{"formula": "Ag (311)", "sg": "Fm-3m", "case": "d_slab = 12.2 Å", "xc": "GGA-PBEsol", "surface energy per unit area [J/m2]": 1.16, "experimental value": "Ag (Fm-3m): mean surface energy = 1.14 J/m² (crystal-vapour)"}
{"formula": "InBi", "case": "(010) film, about 8 Å thick (on the ordered crystal's own axes), with Al for the outermost In", "xc": "GGA-PBEsol", "remark": "doubtful", "density of states within about 0.2 eV of the Fermi energy [states/eV per atom]": 0.620}